Calculated properties

Crystal & Symmetry & Case & Method & Remark & Result \\
\hline
fluorinated bixbyite In2O3(111), with 10.1 F per nm² & - & surface In atom (bonded to 2 F and 4 O; 2.1 Å below the surface's top heavy atom; one of 7 alike) & PBEsol ΔSCF on r²SCAN+rVV10 geometries & its lab check passed, but had no case like this; one of several forms of this termination; its calibration, in a metal, may not carry over & EB(In 3d5/2) (E_vac = 0, calibrated to one experimental line) 451.01 eV \\
gas-phase dipolar dissociation e⁻ + CHF2CHF2 → CHF2⁺ + CHF2⁻ + e⁻ & - & parent molecule: 1,1,2,2-tetrafluoroethane & B2GP-PLYP-D3(BJ)//ωB97X-D3(BJ) & not checked against measurements & thermochemical threshold at 0 K 11.98 eV \\
zinc blende Al0.67Sc0.33N with Lu on 12.5% of the cation sites & - & stress-free, one quasi-random Al26Sc16Lu6N48 cell & DFT-PBEsol & not checked against measurements & energy difference from the wurtzite phase, E − E_wurtzite 140.0 meV per formula unit \\
HMe-amd adsorbed on Al/Ni-terminated NiAl(110) & - & HMe-amd: N,N'-dimethylacetamidine & RPBE//rev-vdW-DF2 & the same calculation in rev-vdW-DF2 missed its lab check & adsorption energy ΔE_ads (exothermic negative) 0.29 eV; ΔE_form with CH4, NH3 and H2 gases as the energy reference 5.62 eV \\
held-flat layered hexagonal GaN with 12.5% O substituting on the anion sublattice and 4.17% charge-compensating vacancies on the cation sublattice & - & σ = 0, Ga46N42O6 supercell & DFT-r2SCAN & not checked against measurements & lattice parameter a 3.306 Å; c 4.688 Å \\
SiI3CH3* → SiI2CH3* + I* on the Si-terminated (10-11) surface of hexagonal MoSi2 & - & - & harmonic transition-state theory on optB88-vdW//rev-vdW-DF2 & the same calculation in rev-vdW-DF2 missed its lab check on barriers; the surface itself rearranges & log10 of the rate constant of the forward reaction in s⁻¹ at 200 °C 9.0; log10 of the rate constant of the forward reaction in s⁻¹ at 300 °C 9.6; log10 of the rate constant of the forward reaction in s⁻¹ at 400 °C 10.0; log10 of the reverse rate constant in s⁻¹ at 300 °C, per site at unit coverages -0.9; log10 of the reactive sticking coefficient at 300 °C -1.0 \\
elementary step SiCl3I* → SiCl3* + I* on the Si-terminated (210) surface of TiSi (cell with b < c < a) & - & - & RPBE//rev-vdW-DF2 & not checked against measurements & ΔE of reaction with adsorbates at infinite separation -1.09 eV \\
B-tantalum pentoxide & - & Pt substituting for Ta (Pt(Ta)), best-case growth conditions for incorporation, μ_Pt = 0 eV and μ_Ta = -8.07 eV with the elemental standard states as zero & r²SCAN with HSE06 band edges & not checked against measurements & formation energy with the Fermi level at midgap 1.39 eV \\
clean TiN(100) & - & Mo(C6H6)2 adsorbed on a full inhibitor layer of acetylacetone (enol) (bound by Hacac → C5H7O2* + ½ H2; 3.4 per nm²), less one molecule per cell,, surface cell area 1.78 nm² & r²SCAN+rVV10 & its electronic state is in doubt & shortest H···H distance between the molecule and an inhibitor 2.24 Å; height of the precursor Mo atom above the topmost heavy atom of the undisturbed layer 3.4 Å; net Bader charge on the adsorbed molecule 0.00 e \\
molybdenum & Im-3m & unsupported (111) film with a thickness of 1.82 nm, made, 20-layer slab at 300 K, current in the [1-21] direction & RPBE on rescaled r²SCAN geometries & not checked against measurements & G_ball/W (ΔEF = -0.2 eV) 12.6 G₀/nm; G_ball/W (ΔEF = -0.1 eV) 9.85 G₀/nm; G_ball/W (ΔEF = +0.1 eV) 10.0 G₀/nm; G_ball/W (ΔEF = +0.2 eV) 11.8 G₀/nm \\
H3O⁺-mediated Si–O bond hydrolysis in Si(OH)3–OSi(OH)3 (SiO2 cluster model) in aqueous solution & - & 4 additional explicit water molecules, 1 M etchant, associative mechanism & r²SCAN-D4/SMD//B3LYP-D4 & this method missed its lab check; in ωB97M-V/SMD it lies below a neighboring minimum, so is no barrier from that side; probably too high, as the hydronium must stay beside the bond & ΔG(separated reactants → TS2) at 25 °C (H transfer) 66.3 kJ mol⁻¹ \\
CHF3 on 4H-polytype SiC(0001) whose top Si atoms each carry one H & - & associative (non-dissociative) adsorption at 1.02 nm⁻² & r²SCAN+rVV10 & - & closest-contact distance between adsorbate H and surface H atoms not bonded to each other 2.54 Å; largest change in C-F bond length on adsorption -0.002 Å; largest change in C-H bond length on adsorption 0.001 Å \\
aqueous oxidation of the Si-Si bond of SiH(OH)-SiH2 in the ring SiH(OH)(SiH2)4 (a cluster model of amorphous silicon) by peracetic acid & - & explicit solvation by 3 extra waters, 1 molar etchant, oxidation in more than one elementary step & B3LYP-D4/C-PCM & this method missed its lab check & free-energy increase ΔG at 25 °C between the two states identified by ωB97M-V as setting the barrier 69.4 kJ mol⁻¹ \\
amorphous SiOC (9 at.% C, no H, modeled as Si42C10O64) & - & one HF molecule, site of lowest insertion energy in one supercell, nearest atom of the unperturbed glass 2.51 Å from its center, tightest contact H–O 1.59 Å & r²SCAN on r²SCAN+rVV10 geometries & not checked against measurements; the glass is a bond-switching model; for the intact gas, which may also react with the glass & incorporation energy relative to the isolated gas species (negative if bound) -0.47 eV \\
amorphous oxide of In and Ga in the atomic ratio 1:1 & - & O atom (bonded to 3 Ga; 3.55 Å from the defect) at interstitial H (charge -1; as a hydroxyl; nearest metals In at 2.6 Å, In at 2.7 Å, Ga at 2.8 Å, In at 2.8 Å and In at 3.0 Å) & HSE06 on r²SCAN geometries & such values missed their lab check; a learned potential made the glass; the structure isn't a minimum in HSE06; metals trap two of the electrons, and in HSE06 such forms are almost never as stable as charge +1; includes a lasting rearrangement of the glass & C_Q(¹⁷O) 6.51 MHz \\
Si3Ge (P-4m2) with B on 6.25% of the Ge sites (7.5×10²⁰ cm⁻³) & - & ordered alloy, periodic array of neutral dopants, at the undoped r2SCAN lattice, no spin-orbit coupling & HSE06 on r²SCAN geometries & this method missed its lab check & calculated bandgap shift upon doping, measured between the host-like band edges -0.028 eV \\
the gas-phase dissociative electron attachment e⁻ + dmap → (CH3)2NCH2CHCH3⁻ + O & - & parent molecule: 1-dimethylamino-2-propoxyl radical & ωB97M-V//ωB97X-D3(BJ) & not checked against measurements & thermochemical threshold at 0 K 4.00 eV \\
beta-silicon nitride & - & As substituting for N (As(N)), at the 6h position with 3 Si nearest neighbours, average bond length 1.74 Å & DFT-HSE06 & the host's gap may be too narrow & (2+/0) CTL above the VBM 0.95 eV; (2+/0) CTL below the CBM 4.82 eV; (0/2-) CTL above the VBM 4.92 eV; (0/2-) CTL below the CBM 0.85 eV \\
Cu2ZrIn & Fm-3m & r2SCAN structure & DFT-r2SCAN & - & ⟨vF⟩ 7.30 ×10⁵ m/s \\
Si(100)-(2×1) passivated with one H per dimer atom (two per dimer) & - & etch step (*Ge)2(*SiH)SiH + F2(g) → (*Ge)2SiHF + *SiHF (F2 breaking the Si-Si dimer bond; Ge in place of two of the site's Si neighbours), 1.18 nm² supercell & r²SCAN+rVV10 & - & reaction ZPE change, ΔZPE_rxn (product minus separated reactants) 0.09 eV \\
Si(OEt)4 adsorbed on bare Co(0001) & - & associative (non-dissociative) adsorption at 0.68 nm⁻² & vdW-DF2 & the same calculation in r2SCAN+rVV10 missed its lab check & adsorbate binding energy Eb (more negative = stronger binding) -0.86 eV \\
amorphous form of InGaZnO4 & - & O atom (bonded to 1 Ga and 2 Zn; 4.00 Å from the defect) at an O vacancy holding one H (charge -1; as H on metal; the missing O was bonded to 1 Ga and 2 Zn; nearest metals Ga at 1.7 Å, Zn at 1.9 Å, Zn at 2.1 Å, Ga at 3.2 Å and Ga at 3.6 Å) & DFT-r2SCAN & such values missed their lab check; a learned potential made the glass; it may ionize in a larger cell; metals trap two of the electrons, and in HSE06 such forms are almost never as stable as charge +1 & C_Q(¹⁷O) 5.36 MHz; EFG asymmetry parameter η 0.39 \\
amorphous 1:2:1 indium-gallium-zinc oxide & - & O atom (neighbours Ga at 1.96 Å (which has 5 O), In at 2.07 Å (5 O), In at 2.12 Å (6 O); 3.97 Å from the defect) at an O vacancy (charge 0; the missing O was bonded to 2 Ga and 1 Zn; nearest metals Zn at 1.6 Å, Ga at 1.6 Å, Ga at 1.6 Å, Ga at 3.1 Å and Ga at 3.3 Å), smeared by 1 eV, energy axis anchored to the peak position measured for ZnO & r²SCAN with a full core hole & not checked against measurements; a learned potential made the glass & absolute height of the 1st of 5 peaks in the oxygen K-edge absorption spectrum 0.96 Mb; O K-edge absorption cross section at the 2nd of 5 peaks 0.67 Mb; σ_peak (O K-edge XAS, peak 3 of 5) 0.62 Mb; cross section at the 4th of 5 maxima in the O K-edge XANES 0.71 Mb; cross section at the 5th of 5 maxima in the O K-edge XANES 0.36 Mb \\
gas-phase dissociative ionization e⁻ + HiPr-fmd → (CH3)2CHNCHNH⁺ (rearranged) + iPr + 2 e⁻ & - & parent molecule: N,N'-diisopropylformamidine & B2GP-PLYP-D3(BJ)//ωB97X-D3(BJ) & this method's mean absolute error is over its lab check's limit & thermochemical threshold at 0 K 9.15 eV \\